Calculated properties

Q: What does CCSD(T)//ωB97X-D3(BJ) give for the gas-phase dissociation SiCl2(NEt2) → SiCl2 + NEt2 (remark: not checked against measurements)?
A: The bond dissociation energy at 0 K is 2.28 eV.

Task: estimate the ωB97M-V//ωB97X-D3(BJ) result for the gas-phase dissociation MgCp2(NH3) → MgCp2 + NH3 (remark: not checked against measurements).
Answer: bond dissociation energy at 0 K 0.37 eV